Simulation summary

formula & space group & theory & elastic Debye temperature [K] \\
\hline
Zn2Mg2SeTe3 & R3m & hybrid DFT (HSE06) & 219.5 \\
Ca$_4$N$_2$ClI & R$\bar{3}$m, No. 166 & DFT (PBEsol) & 398.5 \\
In$_3$GaP$_3$Sb & Pmm2, No. 25 & PET-OMAD-S (machine-learned potential) & 260.0 \\
ZrTiPt$_2$Si$_2$ & P$\bar{4}$m2, No. 115 & DFT (LDA) & 359.2 \\